DFT results

Task: estimate the GGA-PBEsol result for the (010) surface plane of ordered Sc$_{0.75}$Al$_{0.25}$N (P2$_1$/m, #11) (6.2 Å film).
Answer: electron affinity 2.59 eV

Task: estimate the GGA-PBE result for the (11-20) surface of GaAlP2 (P3m1) (3.9 Å film).
Answer: surface energy 0.61 J/m2

Task: estimate the GGA-PBEsol result for the (10-10) surface of TaMoN2 (P-3m1) (9.9 Å film).
Answer: mean distance to the nearest neighbour 2.130 Å, distance between the film's outermost nuclei 8.714 Å and shortest distance between two atoms 2.087 Å

Task: estimate the GGA-PBEsol result for CaSn$_3$Se$_3$S (Pm$\bar{3}$m, #221).
Answer: bulk modulus 56 GPa

Q: What does HSEsol give for a neutral Se antisite on the S site in Zn$_4$Se$_2$TeS (I$\bar{4}$2m, #121) (32-atom cell)?
A: The theoretical widest gap near the Fermi level is 2.273 eV and the theoretical gap between filled and empty levels is 2.273 eV.

Task: estimate the r²SCAN result for a neutral Ti-on-Nb antisite in Ti5Nb (P6/mmm) (36-atom cell).
Answer: mean outward shift of the defect site's first shell of neighbours 0.002 Å and largest shift of a host atom 0.013 Å

Task: estimate the revPBE+D3(BJ) result for the (110) surface plane of ordered Sn$_{0.5}$Si$_{0.5}$O$_2$ (C222$_1$, #20) (5.3 Å film) (remark: doubtful: it includes the strain energy of another functional's geometry).
Answer: surface energy 0.54 J/m2

Task: estimate the GGA-PBEsol result for Ga substituting for Mg (4-fold site) in Mg2AlN2I (I-4m2) (1 in 10).
Answer: theoretical widest gap near the Fermi level 1.719 eV and theoretical gap between filled and empty levels 0.000 eV

Task: estimate the GGA-PBEsol result for the (100) surface plane of ordered Mg$_{0.4}$Zn$_{0.6}$Te (Imm2, #44) (6.6 Å film).
Answer: mean distance to the nearest neighbour 2.628 Å, distance between the film's outermost nuclei 4.831 Å and shortest distance between two atoms 2.569 Å

Q: What does r²SCAN+D3(BJ) give for a neutral Mg self-interstitial in MgCdSn$_2$O$_6$ (R3, #146) (40-atom cell)?
A: The theoretical widest gap near the Fermi level is 2.036 eV and the theoretical gap between filled and empty levels is 0.000 eV.

Q: What does PBE+D3 give for a neutral Cu interstitial in Al4Se3S (P3m1) (32-atom cell, from the pure elements) (remark: doubtful: it includes the strain energy of another functional's geometry)?
A: The formation energy is 1.17 eV.

Q: What does GGA-PBE give for the (010) surface plane of ordered Hf$_{0.5}$Zr$_{0.5}$O$_2$ (Pc, #7) (15.9 Å film)?
A: The mean distance to the nearest neighbour is 2.035 Å, the distance between the film's outermost nuclei is 15.46 Å and the shortest distance between two atoms is 1.985 Å.

Q: What does r²SCAN give for the (10$\bar{1}$0) surface plane of Ga$_5$AlN$_6$ (P31m, #157) (9.5 Å film)?
A: The electron affinity is 3.69 eV.

Task: estimate the HSE result for Zn3STe2 (I-4m2).
Answer: theoretical band gap 1.94 eV

Task: estimate the PBE+D3 result for the (100) surface plane of SnMgO$_2$ (P4/nmm, #129) (7.8 Å film).
Answer: work function 4.46 eV

Q: What does PBE+D3(BJ) give for a neutral Se monovacancy (next to 3 Nb) in NbMoS$_2$Se$_2$ (P3m1, #156) (24-atom cell) (remark: doubtful)?
A: The density of states within about 0.4 eV of the Fermi level is 0.258 states/eV per atom.

Task: estimate the MS2 result for the (100) surface of NaTaO3 (Cmcm) (10.8 Å film).
Answer: theoretical smallest direct gap 3.613 eV
As measured, bulk NaTaO3 (orthorhombic perovskite, Pnma) has a band gap of 4.0 eV.

Q: What does PBE+D3 give for an Al substitutional on Si in La$_2$Si$_3$O$_9$ (P6$_3$/m, #176) (1 in 6) (remark: doubtful: the moment doesn't fit the electron count, so bands are partly filled on this k-mesh)?
A: The net spin moment of the cell is 0.685 μB and the largest spin moment on one atom is 0.140 μB.

Q: What does GGA-PBEsol give for a neutral Se monovacancy (next to 1 Cd and 3 Hg) in Cd$_3$Hg$_2$Se$_2$Te$_3$ (Cm, #8) (30-atom cell, from the pure elements)?
A: The formation energy is 1.45 eV.

Task: estimate the GGA-PBEsol result for In3GaO6 (R3).
Answer: static dielectric constant 13.8

Task: estimate the PBE0@PBE result for the (010) surface of Al2GeSiO7 (Cm) (3.9 Å film).
Answer: theoretical smallest direct gap 3.764 eV

Q: What does GFN1-xTB (tight binding) give for a N substitutional on C (site 1 of 2) in 4H-silicon carbide (P6$_3$mc, #186) (1 in 16)?
A: The theoretical widest gap near the Fermi level is 2.245 eV and the theoretical gap between filled and empty levels is 0.000 eV.
In the lab, undoped SiC (4H, P63mc) shows a band gap of 3.26 eV (300 K).

Q: What does DFT-LDA give for the (010) surface plane of hafnium silicate (Cmmm, #65) (9.8 Å film)?
A: The ionization potential is 7.09 eV.

Task: estimate the r²SCAN+D4 result for the (001) surface plane of aluminum (10.0 Å film) (remark: doubtful).
Answer: density of states within about 0.2 eV of the Fermi level 0.398 states/eV per atom

Q: What does GGA-PBEsol give for the (0001) surface plane of Cu$_2$Al$_3$ (P$\bar{3}$m1, #164) (5.0 Å film)?
A: The surface energy is 1.30 J/m2.

Task: estimate the GGA-PBEsol result for ordered ZnTe$_{0.75}$S$_{0.25}$ (P$\bar{4}$3m, #215).
Answer: highest zone-centre vibration of the computed cell 260.9 cm⁻¹ and energy of mixing from ZnTe and ZnS in the F-43m structure 42.97 meV/atom

Task: estimate the SevenNet-l3i5 (machine-learned potential) result for TiNbN2 (P3m1).
Answer: bulk modulus 202 GPa

Q: What does PET-OMat-S (machine-learned potential) give for a neutral N vacancy (site 5 of 6) in GaAl7N6P2 (P1) (32-atom cell, from the pure elements)?
A: The formation energy is 3.48 eV.

Q: What does HSE06@PBE give for a free-standing 2D crystal of ordered GaSe$_{0.5}$S$_{0.5}$ (R3m, #160) (2 layers)?
A: The theoretical smallest direct gap is 2.499 eV.

Task: estimate the GGA-PBEsol result for the (10$\bar{1}$0) surface plane of NaBaP (P$\bar{6}$2m, #189) (6.8 Å film).
Answer: electron affinity 2.09 eV

Task: estimate the PBE+D3(BJ) result for a free-standing 2D crystal of zirconium disulfide (P$\bar{3}$m1, #164) (5 layers).
Answer: cleavage energy 0.43 J/m2

Q: What does DFT-LDA give for ScZnAlO4 (R3m)?
A: The lattice constant a is 3.189 Å, the lattice constant c is 25.04 Å, the density is 4.549 g/cm³, the mean distance to the nearest neighbour is 1.908 Å and the shortest distance between two atoms is 1.841 Å.